According to r2SCAN+rVV10, the etch step (*Si)3Si• + HBr(g) → (*Si)3SiBr + H(g) (the dangling bond taking Br from HBr) on Si(111) capped by a monolayer of F, one on each topmost Si (1.15 nm² supercell) has a new Si–Br bond length in the product of 2.22 Å.